Calculated properties

Formula, Symmetry, Case, Method, Remark, WF [eV], experiment
ScCuB, Cmcm, "(100) surface, 5.1 Å film", r2SCAN+D3(BJ)-ATM, -, 4.1, -
SrMg2Zn2In2(11-20) surface, "R-3m, #166", film thickness 9.2 Å, DFT-PBEsol, -, 3.8, -
Zr3Ir2RhGa3(10-10) surface, "P-62m, #189", film thickness 12.4 Å, HISS, -, 4.2, -
La5Se4S, I4/mmm, "(100) surface, 6.3 Å film", DFT-r2SCAN, -, 2.3, -
Pd3AuBi6Sb2(0001) surface, "R-3, #148", film thickness 7.9 Å, DFT-PBEsol, "doubtful: the cells may differ in a second way, such as a distortion that only some of them made, so their differences needn't come from the stated change", 4.2, -
MgZnBi, "C2/m, #12", "two-dimensional structure, number of layers: 1", DFT (LDA), doubtful, 4.3, -
Co2PtNi2, -, "(001)-cut slab, ~8 Å thick ({110} of the parent tetragonal lattice), outermost Co replaced by Fe", DFT-PBEsol, -, 4.0, -
HfZr2MoC4, R3m, "(11-20) surface, 6.5 Å film", r2SCAN+SOC, -, 3.2, -
Ni6Cu5Al(001) surface, "Immm, #71", film thickness 16.0 Å, DFT-r2SCAN, -, 4.8, -
Nb4Ru(110) surface, "C2/m, #12", film thickness 12.7 Å, HSE03+SOC, -, 4.1, -
MgLaYAl, -, "(110)-cut slab, around 8 Å in thickness", MVS, -, 3.7, -
ordered Mg1.5Zn1.5La(11-20) surface, "R3m, #160", film thickness 10.0 Å, DFT-PBEsol, -, 3.5, -
Ca2La3Ir2(110) surface, "C2/m, #12", film thickness 11.2 Å, TASK, -, 2.3, -
Mn2Au3Al(110) surface, "P4mm, #99", film thickness 7.1 Å, DFT-r2SCAN, -, 4.5, -
V5Cr4Zn(101) surface, "P4/mmm, #123", film thickness 8.6 Å, HSE12s, -, 3.7, -
Y3Ru2Zn(110) surface, "P4/mmm, #123", film thickness 7.2 Å, BEEF-vdW, -, 3.9, -
MgLaY(100) surface, "I4mm, #107", film thickness 3.7 Å, DFT-PBEsol, -, 3.1, -
Ti2ZnAl3, Cmmm, "(100) surface, 7.7 Å film", DFT-HSE06, -, 4.2, -
RaCoN3(010) surface, "C2/m, #12", film thickness 6.7 Å, HISS, "doubtful: the run may have ended in a false, metastable or unconverged electronic or spin state", 2.6, -
Pd2Au4In3, -, "(001)-cut slab, ≈8-Å-thick layer with the outermost In substituted by Sn, indices in the ordered crystal's lattice basis", DFT-PBEsol, -, 4.7, -
body-centered cubic Ta(001) surface, -, film thickness 4.9 Å, SCAN+rVV10, -, 3.9, "work function = 4.15 eV (single crystal, (001) face)"
TaVCrC2, R3m, "(11-20) surface, 7.4 Å film", DFT-r2SCAN, doubtful, 3.9, -
Y5Ru4Ga(101) surface, "P4/mmm, #123", film thickness 13.3 Å, r2SCAN+SOC, -, 3.5, -
EuFeO3(100) surface, "Pnma, #62", film thickness 5.3 Å, DFT-PBEsol, not the ground state, 4.7, -
AlSn4, -, "(001) film, about 13 Å thick, with Pb for the outermost Sn", SG4, -, 3.8, -
MgFe4Sn6(100) surface, "I-42m, #121", film thickness 9.8 Å, optB88-vdW, -, 4.2, -
WAl(101) surface, "P4/nmm, #129", film thickness 11.3 Å, r2SCAN+SOC, -, 4.0, -
ZrRh3Ge2(10-10) surface, "P63/mmc, #194", film thickness 11.0 Å, DFT-PBEsol, -, 4.7, -
YAl(001) surface, "Cmcm, #63", film thickness 6.6 Å, DFT-r2SCAN, -, 3.4, -
Ir(0001) surface, "R-3m, #166", film thickness 13.3 Å, HISS, -, 5.4, Ir (Fm-3m): work function = 5.27 eV (thermionic)
Ti3SnC(100) surface, "P4/mbm, #127", film thickness 8.9 Å, DFT (LDA), -, 3.2, -
Nb3Ir4Zn(110) surface, "P4/mmm, #123", film thickness 8.1 Å, DFT-r2SCAN, -, 4.6, -